Simulation summary

compound, symmetry, system, functional, remark, result
amorphous phase of In-Ga-Zn-O with 2:1:2 cation stoichiometry, -, "Ga atom (with a share of the trapped electrons; neighbours O at 1.91, 1.96 and 2.01 Å; nearest metal In at 2.78 Å; 1.56 Å from the defect) at an O vacancy with one H 2.2 Å away (charge -1; as H on metal; the missing O was bonded to 3 In and 1 Ga; the metals nearest to the vacant site are Ga at 1.6 Å, In at 2.2 Å, In at 2.5 Å, In at 2.5 Å and Ga at 3.4 Å)", r2SCAN, "such values missed their lab check; a learned potential made the glass; it may ionize in a larger cell; metals trap two of the electrons, and in HSE06 such forms are almost never as stable as charge +1", quadrupole coupling C_Q of ⁷¹Ga -24.3 MHz; field-gradient asymmetry η 0.22
"first intermediate in the aqueous cleavage of the Si-Ge bond of Si(OH)2-Ge on an edge of a ten-atom cage cut from silicon and capped with H, as on a (100) face, with Si elsewhere (a cluster model of SiGe) by HF2⁻", -, "3 further explicit waters, etchant at 1 mol/L, associative path; at this point: adduct", B3LYP-D4/C-PCM, -, Si-Ge distance (bond to the leaving group) 2.611 Å; Si-F distance (new bond) 1.735 Å; angle between the new bond and the bond to the leaving group 173 degrees
"Pca2₁ Hf₀.₇₅Zr₀.₂₅O₂ with 12.5% Sc on cation sites, compensated by vacancies on 3.12% of O sites", -, "stress-free, one Hf₂₁Zr₇Sc₄O₆₂ SQS, homogeneous ferroelectric reversal along the tetragonal-mediated path", PBEsol, the same calculation in r2SCAN+rVV10 missed its lab check; real films switch at far lower fields, intrinsic coercive field from the path's steepest slope (forward) 6.0 MV/cm; intrinsic coercive field from the path's steepest slope (backward) 5.5 MV/cm
MoN, "Pnma, No. 62", "iridium interstitial migration, setting with b shortest and a longest", RPBE on r²SCAN geometries, "not checked against measurements; the perfect host can distort, which makes this less sure", migration barrier (along [010]) 2.07 eV; migration barrier (within the (100) plane) 2.33 eV; migration barrier (in all three dimensions) 2.64 eV; solution energy at the highest saddle (against bulk Ir) 9.78 eV
O vacancy near the interface of orthorhombic HfO₂(100) on amorphous SiO₂, -, "site bonded to 2 Hf and 1 Si, 0.3 Å on the orthorhombic HfO₂ side of interface 1", TASK, one site in one model; the same calculation in HSE06 missed its lab check, effective correlation energy U (charge -1) -0.05 eV
amorphous phase of In-Ga-Zn-O with 3:2:1 cation stoichiometry, -, "Ga atom (bonded to 4 O at 1.84 to 1.87 Å), melt-quench model no. 8, without defects", LAK on r²SCAN geometries, such values missed their lab check; a learned potential made the glass, quadrupole coupling C_Q of ⁷¹Ga 8.9 MHz
HfO₂/SiO₂/Si(110), -, "Si dangling bond (backed by three Si, a centre of the Pb family) near the interface, 0.6 Å into the Si from interface 4, the lower (110) face of Si against SiO2, total charge 0, reaction: Si• + H2 → Si-H + H", r2SCAN, "one path at one site in one model; the released atom ends up bonded, not free; the same calculation in HSE06 missed its lab check", energy of the initial state relative to the neutral dangling bond alone and H2 in the gas 0.02 eV; energy of the transition state relative to the neutral dangling bond alone and H2 in the gas 0.90 eV; energy of the final state relative to the neutral dangling bond alone and H2 in the gas 0.07 eV
bixbyite In₂O₃, "Ia3̄, No. 206", "boron atom occupying an indium lattice site, B displaced from the C2 In site on relaxation, q = +2, without phonon-carrier scattering, 1×10²⁰ defects/cm³", PBEsol (partly with r²SCAN force constants) + T-matrix and Boltzmann transport, the same calculation in r2SCAN missed its lab check on dopants that give free carriers; the defect's scattering is probably a little low, reduction of the lattice thermal conductivity at 300 K 28 %; added thermal resistivity at 300 K 30 m K/kW
(101)-oriented anatase-phase TiO₂ with HCl adsorbed on its previously bare surface at an areal density of 7.8 nm⁻², -, "periodic surface cell, 1.16 nm² in area", r²SCAN+rVV10, "a rebuilt layer, which a real surface needn't reach", mean Bader charge after the modification (surface O bonded to 1 H of the added atoms) -1.23 e; mean length of the intact back bonds to Ti after the modification (surface O bonded to 1 H of the added atoms) 1.969 Å
post-reaction complex of the ligand exchange MoO(CH₃)₂Cl₂ + Al(CH₃)₃ → MoO(CH₃)₃Cl + Al(CH₃)₂Cl in the gas phase, -, in the singlet electronic state, ωB97X-D3(BJ) (ωB97X-V for some structures), -, entropy at 298 K and 1 bar relative to the separated reactants -190.9 J/(mol K)
shorted capacitor of wurtzite Al0.67Sc0.33N (0001) on Pt(111) and under Nb-ended NbN(111), -, "8 cation planes thick, ordered alloy with zigzag chains of the rarer cation, fcc Pt and rock-salt NbN strained to fit the film, abrupt single-domain model, polarized away from the top interface, planes counted from the interface that the polarization points away from", r²SCAN+rVV10, not checked against measurements; the top electrode is strained by up to 5.0%, density of states at the Fermi level in cation plane 1 0.019 per eV per cation; density of states at the Fermi level in cation plane 2 0.0018 per eV per cation; density of states at the Fermi level in cation plane 3 0.00021 per eV per cation; density of states at the Fermi level in cation plane 4 4.8e-05 per eV per cation; density of states at the Fermi level in cation plane 5 0.00028 per eV per cation; density of states at the Fermi level in cation plane 6 0.00070 per eV per cation
corundum (Al₂O₃), -, "chromium atom occupying an aluminum lattice site, charge +2, spin 1/2, about C1 symmetry, nucleus: O with 3 Al at 1.88 to 2.02 Å and 1 Cr at 1.94 Å, 1.94 Å from the atom with the most spin", DD-PBE0 on HSE06 geometries, -, isotropic ¹⁷O hyperfine coupling a 2.19 MHz; axial ¹⁷O hyperfine coupling b (A∥ = a + 2b) 3.76 MHz; quadrupole coupling eQVzz/h of ¹⁷O -3.62 MHz; net spin on the atom (in its Voronoi cell) -0.009 electrons
NiSi₂, "Fm3̄m, No. 225", "helium interstitial, energetically preferred site, He with 8 Si and 6 Ni neighbors", r2SCAN, -, shortest He-Si distance 2.37 Å; shortest He-Ni distance 2.71 Å; distance of He from the nearest ideal Si site 2.33 Å
a 4-atom Sn cluster on bare wurtzite ZnO(10-10), -, "lowest form found, unreacted with the surface", rev-vdW-DF2, the same calculation in r2SCAN+rVV10 missed its lab check; rests on an intact structure that is metastable against reacting with the surface, binding energy per atom against isolated adatoms (positive if bound) 0.63 eV; energy to detach one atom as an isolated adatom 0.61 eV
HfS2 (P-3m1) with P on 5.56% of the S sites (1.7×10²¹ cm⁻³), -, "bulk layered compound, periodic impurities in the neutral charge state, lattice vectors from r2SCAN+rVV10 before doping, SOC off", HSE06 on r²SCAN+rVV10 geometries, not checked against measurements, computed band gap of the undoped host 1.851 eV; computed gap between the doped cell's filled and empty bands (at the sampled k-points) 0.427 eV
vapor-phase conversion of ReCl₅ and Zn(C₂H₅)₂ into Re(C₂H₅)Cl₄ and Zn(C₂H₅)Cl by exchange of ligands, -, -, ωB97X-D3(BJ), -, Zn-Cl distance (new bond in the second product) 2.11 Å; Zn-Cl Mayer bond order (new bond in the second product) 1.02; Hirshfeld charge on the Zn in the second product 0.50 e
hydroxylated MgO(111) with 13.1 bridging OH groups per nm², -, "band of the O-H stretch of weakly hydrogen-bonded OH bonded to Hf and three Mg (the higher in wavenumber of 2 such; one mode per cell) at the reacting site after the step O-H* + Hf(NMe2)4 → O-Hf(NMe2)3* + HNMe2, computational cell 0.9 nm² in area", rev-vdW-DF2, the product may have lower forms, mean length of the stretching bonds 0.973 Å
pair of (001) TiN electrodes separated by amorphous HfO₂ and amorphous SiO₂ (stack enriched in O by 1.7 atoms/nm²), -, Si atom (bonded to 3 O at 1.61 to 1.67 Å and 1 Si at 2.41 Å; 1.5 Å from the defect's centre; 4.2 Å into the amorphous SiO2 from the electrode's outer plane) at an O vacancy (4.1 Å into the amorphous SiO2 from the electrode's outer plane) in a stack, r2SCAN, "one small model of the interface; the stack has a lower, rebuilt form", Bader charge of Si (ground state) 2.54 e; gain of electrons on the atom with a core hole (in the bands within about 1 eV of the Fermi level) 0.06
the gas-phase ion-pair formation e⁻ + TePhCl → TeCl⁻ + Ph⁺ + e⁻, -, -, CCSD(T)//ωB97X-D3(BJ), not checked against measurements, thermochemical threshold energy at 0 K 8.64 eV
reaction Co(tmeda)Cl2* → CoCl2* + tmeda* on Si-terminated CoSi2(111) precovered with 2.7 N(CH3)2 per nm², -, "1.49 nm² cell, tmeda: tetramethylethylenediamine", harmonic transition-state theory on optB88-vdW//rev-vdW-DF2, "the same calculation in rev-vdW-DF2 missed its lab check on clean surfaces' barriers; a bond is so stretched that an adsorbate may be little more than its pieces; includes a transfer of charge that depends on the cell, and is probably overstated; DFT didn't follow the whole path; may be too fast, as any rise to the separated fragments isn't counted; further bonds break past the saddle", log10 of the forward rate constant in s⁻¹ (200 °C) 7.4; log10 of the forward rate constant in s⁻¹ (300 °C) 8.7; log10 of the forward rate constant in s⁻¹ (400 °C) 9.7
"Si-Br bond breaking on halogen-etched silicon with H2O as the attacking species (Si(SiH₃)₃-Br cluster, aq.)", -, "microsolvated with 1 extra H2O, in neat H2O, associative (via adduct)", ωB97M-V/C-PCM//B3LYP-D4, "this method missed its lab check; no saddle was found, so a constrained structure stands in for it", "Gibbs energy of the second transition state relative to the separated reactants (Si-Br breaks and H transfer, 25 °C) 62.5 kJ/mol"
Ti, "P6₃/mmc, No. 194", "helium interstitial migration, slowest axis, ∥ (001) plane", PBEsol + harmonic transition-state theory on rescaled r²SCAN geometries and vibrations, not checked against measurements, log10 of the diffusivity in m²/s (100 °C) -10.0; log10 of the diffusivity in m²/s (400 °C) -8.1; log10 of the diffusivity in m²/s (800 °C) -7.3; activation energy of diffusion (Arrhenius slope at 400 °C) 0.30 eV; log10 of the diffusion prefactor D0 in m²/s (400 °C) -5.9
Au, "Fm3̄m, No. 225", helium interstitial at an intrinsic-type stacking fault with (111) fault plane, r²SCAN (VASP), not checked against measurements, "segregation energy (on the lowest site in the fault, negative if bound) -0.142 eV"
AlIn₃As₄, "P4̄3m, No. 215", "gold atom occupying an aluminum lattice site, ordered structure, atoms exchanged with the bulk elements", HSE06, a lower state may be missing; not checked against measurements, formation energy with Fermi level at valence band top (charge +1) 2.69 eV; formation energy with Fermi level at valence band top (charge 0) 2.85 eV
the reaction SiCl2OCH(CH3)2* → SiClOCH(CH3)2* + Cl* on Si/Ti-terminated Ti5Si3(0001), -, -, harmonic transition-state theory on rev-vdW-DF2, this method missed its lab check on barriers; the program warned about an electronic state; further bonds break past the saddle, "log10 of the forward rate constant in s⁻¹ (200 °C) 4.3; log10 of the forward rate constant in s⁻¹ (300 °C) 5.8; log10 of the forward rate constant in s⁻¹ (400 °C) 6.9; log10 of the backward rate constant in s⁻¹ (300 °C, per site at unit coverages) -6.3"
uncoated RuO₂(110) substrate, -, "ordered monolayer of the thiol C12H26S (R-SH → RS* + H*, R = dodecyl, H* on a surface anion), surface density 2.55 molecules per nm², 1 in each cell", rev-vdW-DF2, not checked against measurements; r2SCAN+rVV10's magnetism here may be an artefact, work function of the uncoated surface 5.69 eV
HCN on Al-terminated Ni₂Al₃(101̄1), -, -, detailed balance with unit sticking on r²SCAN+rVV10//rev-vdW-DF2, the same calculation in rev-vdW-DF2 missed its lab check on binding energies, log10 of the desorption rate constant in s⁻¹ (200 °C) -10.7; log10 of the desorption rate constant in s⁻¹ (300 °C) -5.8; log10 of the desorption rate constant in s⁻¹ (400 °C) -2.4
cubic BAs, F-43m, "C on As's site next to a vacancy of B, charge 0, C3v symmetry, local vibrational mode: the highest of 5, 2-fold degenerate", PBEsol at r²SCAN's lattice, another spin is lower in r2SCAN, "harmonic wavenumber (64-site cell, one k-point) 914 cm-1"
Re_5 cluster on bare TiSi₂(001) with the C54 (Strukturbericht) structure, -, -, r²SCAN+rVV10, "the thin slab distorts; the surface is metastable, as it has a lower form; this method missed its lab check; reactions weren't searched for, so a lower one may exist", "energy of a form that breaks surface bonds, relative to the lowest intact form -3.36 eV"
initially bare ZrN (100) (9.5 nm⁻² N → O), -, "removal of one surface atom as NO(g), periodic surface cell, 0.84 nm² in area", r²SCAN+rVV10, not checked against measurements; an upper bound, "removal energy (at the easiest site found, with any ligands taken from the surface) 10.14 eV"
alpha-GaN, -, "aluminum-lithium pair (Al(Ga)–Liᵢ), in the q = +1 charge state", r2SCAN, -, Bader charge of Ga (mean over 3 atoms 3.8 Å from the defect's centre) 1.58 e
monoclinic HfO2, P21/c, "Si on Hf's site next to interstitial Cu, charge -1", r2SCAN, such values missed their lab check, "initial-state O 1s binding-energy shift from the perfect crystal (one atom 2.3 Å from the defect's centre, the 3rd highest in value of 3 sorts there) -0.42 eV; initial-state O 1s binding-energy shift from the perfect crystal (one atom 2.3 Å from the defect's centre, the 2nd highest in value of 3 sorts there) 0.16 eV; initial-state O 1s binding-energy shift from the perfect crystal (one atom 2.3 Å from the defect's centre, the highest in value of 3 sorts there) 0.30 eV; initial-state O 1s binding-energy shift from the perfect crystal (one atom 2.4 Å from the defect's centre, the lower in value of 2 sorts there) -0.72 eV; initial-state O 1s binding-energy shift from the perfect crystal (one atom 2.4 Å from the defect's centre, the higher in value of 2 sorts there) -0.62 eV; initial-state O 1s binding-energy shift from the perfect crystal (one atom 2.5 Å from the defect's centre, the lower in value of 2 sorts there) -0.77 eV"